Simulation summary

r2SCAN gives CaCu9Al4 in I4/mcm a width of hyperbolic range of 0.00 eV and a mean interband ε2 from 800 to 2500 nm of 51. r2SCAN predicts that Sr₃AgPtO₆ in R3̄c has a bulk over shear modulus of 2.07, a longitudinal sound speed of 5.10 km/s, a transverse sound speed of 2.76 km/s, a mean sound speed of 3.08 km/s, a Debye temperature of 379 K and a minimum lattice thermal conductivity of 1.0 W/(m K). r2SCAN gives Hf₆CO in P3̄1c a resistivity times mean free path along worst axis of 67.4 ×10⁻¹⁶ Ω m². r2SCAN predicts that Sr2Cu(SeO3)3 in P-1 has a mean Bader basin volume (Sr) of 17.1 Å³, a mean Bader basin volume (Cu) of 9.8 Å³, a mean Bader basin volume (Se) of 15.6 Å³ and a mean Bader basin volume (O) of 14.8 Å³. HSE06 predicts that LaIn₃S₆ in P2₁/m has a computed least direct gap of 1.97 eV and a computed band gap with spin-orbit coupling of 1.92 eV. r2SCAN + spin-orbit coupling predicts that MgVZn₆ in P4/mmm has a magnetic anisotropy constant of 0.038 MJ/m³ and a magnetic anisotropy energy of 0.028 meV per magnetic atom. HSE06 predicts that Ag4Mn3Te8 in R-3m has a computed band gap of 0.00 eV. r2SCAN+rVV10 predicts that Sr₈P₅Cl in I4̄ has a nearest neighbours (Sr–P) of 2.98 Å and a nearest neighbours (Sr–Cl) of 3.14 Å. r2SCAN predicts that Ni₈Si₂As in C2/m has an energy of formation of -0.34 eV per atom. r2SCAN+U gives Na₂Ce₂Br₇ in Imm2 an other spins edge below the valence band top of 3.02 eV and an other spins edge above the conduction band bottom of 0.37 eV. r2SCAN+rVV10 predicts that AgAuSn2Te4 in P2/m has a mean Bader charge (Ag) of 0.19 e, a mean Bader charge (Au) of -0.17 e, a mean Bader charge (Sn) of 0.70 e and a mean Bader charge (Te) of -0.36 e. r2SCAN gives LaYbAl3O7 in P21 a field gradient Vzz (La) of -17.4 ×10²¹ V/m², a field gradient's asymmetry (La) of 0.27, a quadrupole coupling size (La) of 86.7 MHz and a highest NQR line (La) of 18.4 MHz.